Simulation summary

CH3NH2 surface species on a TaSi2(10-12) slab with silicon termination | rev-vdW-DF2 | shortest bond from adsorbate N to surface Ta: 2.38 Å | C-H bond length within the adsorbate: 1.10 Å | C-N bond length within the adsorbate: 1.48 Å | longest N-H bond length within the adsorbate: 1.03 Å
HNEt2 adsorbed on bare cubic TaN(100), distorted, molecular adsorption, coverage 0.65 nm⁻² | rev-vdW-DF2 (remark: the thin slab distorts; the surface is metastable, as it has a lower form) | shortest bond from adsorbate N to surface Ta: 2.37 Å